Simulation summary

[r2SCAN] Ag₂HgGeSeS₃ (No. 8), (001)-oriented surface (remark: may be polar): surface energy per unit area = 0.87 J m⁻²
[r2SCAN] Sr2Au3Bi (Fmmm): middle principal plasma frequency normalised by the highest = 0.97, solar-weighted absorptance of a planar surface = 49 %, visible light transmittance of a film 10 nm thick = 38 %, negative of the ratio of the real to the imaginary part of the permittivity at 633 nm = 0.23, R at 633 nm = 52 %, ΔR between polarizations at 633 nm = 24 points
[r2SCAN] sigma-Ta₂Al: atomic volume = 17.0 Å^3/atom
[r2SCAN+rVV10] zinc-blende ZnSe (F-43m): κ_L along the highest-κ direction at 300 K (r2SCAN, BTE) = 20.77 W/mK
[PBEsol] V3Mo3Si2 (R32): ω_log = 29.1 meV, London magnetic penetration depth of the defect-free crystal = 74 nm, ξ_clean = 2614 nm, λ⟨ω²⟩ = 327 meV²
[HSEsol] Zn₃TeSe₂ (No. 9): formation energy from the elements = -0.76 eV per atom
[r2SCAN] Nb₃As (No. 86): mass density = 8.46 g/cm^3, E_hull (compound itself excluded from the hull) = -29 meV/atom, atomisation energy per atom = 6.05 eV per atom, total DOS at the Fermi energy = 0.60 per eV per atom
[Boltzmann equation in r2SCAN] SrAl₂S₄ (strontium thioaluminate) (No. 66): fractional contribution of intermode tunnelling to κ_ph at T = 300 K from the phonon Boltzmann equation in r2SCAN = 4.00 %, max-to-min anisotropy ratio of the phonon thermal conductivity at 300 K from r²SCAN BTE calculations = 3.62, lattice contribution to the thermal conductivity along the least conducting axis at 300 K, calculated by solving the BTE with the r²SCAN functional = 2.29 W/mK, r2SCAN BTE mode-averaged phonon linewidth normalized by frequency at 300 K = 1.50 %, orientation-averaged phonon thermal conductivity at 300 K from r²SCAN Boltzmann transport calculations = 4.32 W/mK, direction-averaged κ_L (r2SCAN, 300 K, 20 nm grains) = 2.24 W/mK
[r2SCAN] CdZn₄Se₅ (No. 82), (120)-oriented surface: surface energy per unit area = 0.40 J m⁻²
[HSE06 with spin-orbit coupling] ilmenite NaSbO3 (R-3): n-side electron DOS mass = 0.42 m_0, calculated E_g^dir − E_g = 0.16 eV
[DD-RSH-CAM with spin-orbit coupling] HfSnO₄ (No. 65): calculated DD-RSH-CAM minimum direct gap minus fundamental gap = 0.00 eV
[r2SCAN+U+rVV10] MgSO₄ (magnesium sulfate) (No. 63): mass density = 3.07 g/cm^3, E_hull (compound itself excluded from the hull) = -92 meV/atom [experiment: density = 2.96 g/cm³ (orthorhombic)]
[HSE06] GaS2 (P-1): calculated direct band gap = 2.16 eV
[r2SCAN] CdBeS2 (Pna21): magnetic moment = 0.00 μB/atom
[r2SCANh] BaY₂O₄ (barium yttrium oxide) (No. 62): magnetic moment = 0.00 μB/atom
[r2SCAN] Pt₂PdSi (No. 12): atomic volume = 14.7 Å^3/atom
[r2SCAN] apatite-type Ba₁₀(PO₄)₆S: highest AO figure of merit for longitudinal acoustic waves = 1.76 10⁻¹⁵ s³/kg, maximum Brillouin figure of merit n⁷p²/(ρv) = 62.4 10⁻⁹ m² s/kg, pressure coefficient of the mean refractive index = 5.80 10⁻³ per GPa, largest stress-optical coefficient = 2.59 per TPa
[r2SCAN] Cd₂In₂O₅ (No. 160): κ_ph,a (300 K, r2SCAN BTE) = 6.39 W/mK, b-axis κ_l at T = 300 K obtained by solving the BTE with the r²SCAN functional = 6.39 W/mK, c-axis lattice thermal conductivity at 300 K from the Boltzmann transport equation with r2SCAN = 4.20 W/mK, phonon mean free path at 50% cumulative lattice thermal conductivity at 300 K (BTE, r2SCAN) = 20.2 nm, directionally averaged lattice thermal conductivity κ_l at 300 K for a monoisotopic composition (Peierls–Boltzmann equation, r2SCAN) = 5.70 W/mK, r2SCAN BTE 4ph share of heat-carrying phonon scattering at T = 300 K = 15.5 %
[r2SCAN+rVV10] Ta₂Cr (No. 139): mass density = 14.57 g/cm^3, E_hull (compound itself excluded from the hull) = 58 meV/atom, atomisation energy per atom = 6.75 eV per atom, total DOS at the Fermi energy = 0.86 per eV per atom
[Boltzmann equation in PET-MAD, on a structure that the potential relaxed and DFT didn't] half-Heusler NbRuSb (No. 216), temperature: 300: off-diagonal share of the lattice thermal conductivity at 300 K in an MLIP-based BTE calculation = 0.00 %, relative contribution of four-phonon processes to the scattering of heat-carrying modes at 300 K, from the Boltzmann transport equation with a machine-learned potential = 5.0 %, phonon MFP at 50% of cumulative κ_L at 300 K from the Boltzmann transport equation with an MLIP = 53.3 nm, lattice contribution to the a-axis thermal conductivity at 300 K (MLFF + BTE) = 17.11 W/mK, κ_lat along the b axis at 300 K from the phonon Boltzmann equation with a machine-learned potential = 17.11 W/mK, c-axis κ_lat at 300 K from Boltzmann transport with a machine-learned force field = 17.11 W/mK
[a model fitted to full electron-phonon transport (PBEsol, on bands fitted to HSE06's)] Rb₂BaBr₄ (No. 122): optimized power factor S²σ for electron doping (directional mean, model calibrated on full matrix elements) = 1.6 μW/(cm K²)
[HSE06] Mg₂V₂O₇ (magnesium pyrovanadate) (No. 15): formation energy from the elements = -2.65 eV per atom [experiment: Mg2V2O7 (phase not stated): formation enthalpy = -2836 kJ/mol (298 K)]
[r2SCAN with independent particles and HSE06's gap, at 589 nm] cation-ordered orthorhombic zinc titanium nitride: refractive-index anisotropy Δn at 589 nm (when below the direct energy gap) = 0.071, index of refraction at λ = 589 nm (if hν is below the direct bandgap) = 2.69
[isotropic Eliashberg theory in r2SCAN] Ti₄AlC₃ (No. 194): superconducting critical temperature T_c from the isotropic Eliashberg equations = 0.0 K